First-principles data

orthorhombic PtSr4BO3N (Imm2), (011) surface plane; r2SCAN+rVV10; surface formation energy: 0.76 J/m²
tetragonal FeTcTi2 (P4/mmm), (211) surface plane; DFT (r2SCAN); surface formation energy: 2.71 J/m²
cubic NiSm4Li (F-43m), (111) surface plane, another cut, no spin; DFT (r2SCAN); surface formation energy: 0.98 J/m²
orthorhombic V6Mg4Ca5O24 (Fddd), (001) surface plane; DFT (r2SCAN) (remark: may be polar); surface formation energy: 1.00 J/m²